At the rev-vdW-DF2 level, Ta₂RhPt in Cmmm, #65 shows a formation enthalpy of -0.6 eV/atom.